With r2SCAN, we obtain for K2CaTaAs3 in Pnma a modulus of rigidity (G) of 11 GPa and a modulus of elasticity of 28 GPa.